Simulation summary

1. 6-atom Mg cluster on the clean TiSi2 (C54) (001) surface, lowest-energy 3D or upright configuration: r²SCAN+rVV10 (remark: the thin slab distorts; the surface is metastable, as it has a lower form) minimum Mg–Mg distance within the cluster 2.90 Å, nearest-neighbour distance to surface Si 2.59 Å, cluster-projected net spin moment, Hirshfeld scheme 0.4 Bohr magnetons, metal–support adhesion energy of the whole cluster, with the free cluster held in its adsorbed shape (positive if bound) 7.39 eV
2. Mg3 cluster adsorbed on monolayer MoSe2, most stable isomer lying flat on the surface: r²SCAN+rVV10 minimum Mg–Mg distance within the cluster 3.10 Å, nearest-neighbour distance to surface Se 2.80 Å, sum of the Bader charges of the cluster atoms 2.02 e, cluster-projected net spin moment, Hirshfeld scheme 0.0 Bohr magnetons, metal–support adhesion energy of the whole cluster, with the free cluster held in its adsorbed shape (positive if bound) 1.74 eV